Simulation summary

Task: estimate the TASK result for an As vacancy near the interface of pseudomorphic In0.5Ga0.5As on InP(001) (0.8 Å into the In0.5Ga0.5As from interface 1, at a site bonded to 1 Ga + 3 In) (remark: one site in one model; shallow levels aren't counted).
Answer: stable charge with the Fermi level at the VBM of In0.5Ga0.5As 1 e and stable charge with the Fermi level at the CBM of In0.5Ga0.5As -1 e

Task: estimate the TASK result for Ga substituting for As near the interface of Al<sub>2</sub>O<sub>3</sub> on In<sub>0.5</sub>Ga<sub>0.5</sub>As(110) (site 5.1 Å inside In<sub>0.5</sub>Ga<sub>0.5</sub>As from interface 1, where the upper (110) face of In<sub>0.5</sub>Ga<sub>0.5</sub>As meets Al<sub>2</sub>O<sub>3</sub>, with 2 Ga and 2 In nearest neighbours) (remark: one site in one model; shallow levels aren't counted).
Answer: stable charge with the Fermi level at the VBM of In0.5Ga0.5As 0.00 e and stable charge with the Fermi level at the CBM of In0.5Ga0.5As -2 e